Simulation summary

Q: What does DFT-r2SCAN give for a Sc2C(01-12) slab (P-3m1, No. 164)?
A: The work function is 3.13 eV.

Q: What does DFT-HSE06 give for InHgCuTe3 (Cm, No. 8)?
A: The calculated least direct gap is 0.49 eV.

Task: estimate the DFT-HSE06 result for PtZn15O16 (Cm, No. 8).
Answer: calculated band gap 2.05 eV

Q: What does DFT-PBEsol give for Cu2ZrP2 (P-3m1, No. 164)?
A: The volume is 15.0 Å³/atom.

Task: estimate the DFT-r2SCAN result for an AlTa3(001) slab (Cmcm, No. 63) (remark: on (001), O next to Ta, H to Al and Ta).
Answer: energy of H2O's fragments side by side in r2SCAN -2.22 eV

Q: What does DFT-r2SCAN give for Al16Ti16Hf15Sr (P-3m1, No. 164) (non-spin-polarized)?
A: The density is 7.46 g/cm³, the cohesive energy is 5.06 eV/atom and the states at Fermi level is 0.867 per eV per atom.

Q: What does DFT-r2SCAN give for a ZrGd2O5(110) slab (Cmcm, No. 63)?
A: The ionization energy is 5.64 eV.

Task: estimate the DFT-r2SCAN result for Hf7RhO16 (P1, No. 1) (remark: the magnetic order is undecided).
Answer: net magnetic moment 0.04 μB/atom

Task: estimate the DFT-PBEsol result for BiRhCa (Pnma, No. 62).
Answer: shear modulus 26 GPa and Young's modulus 70 GPa

Task: estimate the r²SCAN, with faces that a learned potential relaxed and DFT didn't result for ZrB12 (Fm-3m).
Answer: formation energy of a 5 nm particle, from slabs that a learned potential relaxed and DFT didn't -0.039 eV per atom

Q: What does DFT-r2SCAN give for a Cl_i center in HfSc4N5 (Immm, No. 71)?
A: The change of the cell's net moment with one Cl atom added is 0.00 μB.

Task: estimate the DFT-r2SCAN result for RuMo2B2 (P4/mbm, No. 127).
Answer: bulk modulus 316 GPa